Crystal, System, Method, Result
dmpd adsorbed on Ru(0001), "dmpd: 2,4-dimethylpentadienyl", rev-vdW-DF2, net charge of the adsorbed species by Bader analysis -0.61 e; ΔΦ (after minus before adsorption) at one adsorbate per 1.02 nm² -1.23 eV; highest adsorbate normal-mode frequency (harmonic approximation) 3048 cm^-1
BF adsorbed on the Mo(111) surface, -, rev-vdW-DF2, net charge of the adsorbed species by Bader analysis -0.65 e; ΔΦ (after minus before adsorption) at one adsorbate per 1.2 nm² 0.12 eV; highest adsorbate normal-mode frequency (harmonic approximation) 1147 cm^-1